{"formula": "Ga(C2H7N)H3 in the solid state (where C2H7N has the SMILES string CNC)", "case": "molecular solid, C2/c, 4 f.u. per primitive cell", "xc": "r2SCAN+rVV10//rev-vdW-DF2", "remark": "the same calculation in rev-vdW-DF2 missed its lab check on differences between like compounds", "static-lattice sublimation energy [kJ mol⁻¹]": 77.0, "latent heat of sublimation at 298 K [kJ mol⁻¹]": 72.3}
{"formula": "sublimation 1/3 Ga3(C6H14Sb)3(Me)6(s) → GaC8H20Sb(g) (C6H14Sb has SMILES C[CH](C)[Sb-][CH](C)C)", "case": "molecular solid, P21/c, 4 f.u. per primitive cell", "xc": "rev-vdW-DF2", "remark": "this method missed its lab check on differences between like compounds; this functional's sublimation energies depend on the pseudopotentials", "static-lattice sublimation energy [kJ mol⁻¹]": 142.7, "latent heat of sublimation at 298 K, estimated by subtracting 2RT from the static energy [kJ mol⁻¹]": 137.8}